Calculated properties

Within r2SCAN with HSE06 band edges, Li on Zn's site in Mg2CdZnS4 (space group I-42m) is found to have a number of unpaired spins in charge state +1 of 0.00, a number of unpaired spins in charge state 0 of 1 and a number of unpaired spins in charge state -1 of 0.00.

Within r2SCAN+rVV10 with HSE06 band edges, Va_Te in chalcopyrite AgInTe2 is found to have a number of unpaired spins in charge state +2 of 0.00, a number of unpaired spins in charge state 0 of 0.00, a number of unpaired spins in charge state -1 of 1 and a number of unpaired spins in charge state -2 of 0.00.

V on Sb's site in BiSb3Te6 (space group R-3m) was studied in r2SCAN+rVV10 with HSE06 band edges, where its number of unpaired spins in charge state 0 equals 2 and its number of unpaired spins in charge state -1 equals 3.

Va_Ti in BaO12Sr3Ti4 (space group P4/mmm) (2h position, fractional coordinates 0.5, 0.5, 0.13) was studied in r2SCAN with HSE06 band edges (remark: By its imaginary polar vibration the perfect crystal would distort at 0 K, and these numbers are for the undistorted form), where its number of unpaired spins in charge state +2 equals 0.00, its number of unpaired spins in charge state +1 equals 1, its number of unpaired spins in charge state 0 equals 0.00 and its number of unpaired spins in charge state -4 equals 0.00.